{"formula": "MgZnSnAl2", "sg": "I4mm", "xc": "r²SCAN+SOC", "formation energy [eV/atom]": 0.1}
{"formula": "Pb2CdSnTe4", "sg": "Cccm", "case": "+0.8% uniaxial strain along [100]", "xc": "HSE", "computed band gap [eV]": 0.0}
{"formula": "Mg2WMoN4", "sg": "P-6m2", "xc": "SCAN+rVV10", "electron effective mass [m_e]": 0.60}
{"formula": "CeSn", "sg": "P63/mmc", "xc": "HSE03", "remark": "doubtful: the cells may be in different spin or electronic states, so their differences needn't come from the stated change", "energy relative to the I41/amd structure [meV/atom]": 357.0}
{"formula": "In3AsSb2", "sg": "Cm", "xc": "mBEEF", "density of states within about 0.2 eV of the Fermi level [states/eV per atom]": 0.391}
{"formula": "Sc5SeO4", "sg": "R-3m", "xc": "r²SCAN", "density [g/cm³]": 4.831, "mean distance to the nearest neighbour [Å]": 2.285, "lattice constant a [Å]": 3.266, "lattice constant c [Å]": 41.04, "mean distance from the O site to its 6 nearest neighbours [Å]": 2.257}
{"formula": "WS3", "sg": "Pm-3m", "case": "+1% uniaxial strain along [111], other dimensions held", "xc": "r²SCAN", "mean distance to the nearest neighbour [Å]": 2.341, "shortest distance from S to its first shell of neighbours [Å]": 2.341, "longest distance from S to its first shell of neighbours [Å]": 2.341}
{"formula": "In4B2P5Sb", "sg": "P3m1", "xc": "GGA-PBEsol", "volume [Å³/atom]": 22}